{"compound": "Ir21B6Sn2", "space_group": "Fm-3m", "method": "MACE-MPA-0 (machine-learned potential)", "atomic volume [Å^3/atom]": 13}